formula, symmetry, system, method, remark, result, lab value
ordered W0.5Mo0.5SSe, "P-6m2, No. 187", -, PET-OMAD-S+D3(BJ) (machine-learned potential), -, volume per atom 17.5 Å³ per atom, -
Co11Rh, "Pmm2, No. 25", "(100) biaxial strain, ε = +3%", DFT-PBEsol, -, volume per atom 11.1 Å³ per atom, -
Al2YLuO6, "P4/mmm, No. 123", -, MACE-MPA-0 (machine-learned potential), without LO-TO splitting, highest optical phonon frequency at Γ 807 1/cm, -
Al3P2As, "P3m1, No. 156", "(0001) biaxial strain, ε = +0.8%", DFT-PBE, -, lowest optical phonon frequency at Γ (imaginary shown as negative) 79.43 1/cm; one-third of the trace of the high-frequency dielectric tensor 8.614, -
AlGa2PAs2, "Imm2, No. 44", +2.4% strain applied along the [001] axis, PET-OMat-S+D3(BJ) (machine-learned potential), -, volume per atom 22.1 Å³ per atom, -
TlTaS3, Pnma, +0.75% uniaxial strain along [100], DFT-PBEsol, -, "ΔE vs. the undeformed cell 0.051 meV per atom; σ (uniaxial, tension positive) 0.158 GPa", -
wurtzite Si0.5Ge0.5, "P6_3mc, No. 186", -, DFT-PBEsol, -, enthalpy of formation 0.04 eV/atom, -
yttrium orthoaluminate, "Cc, No. 9", -, DFT-PBE, -, enthalpy of formation -3.19 eV/atom, "YAlO3 (perovskite, Pnma): formation enthalpy = -1813.4 kJ/mol (298 K)"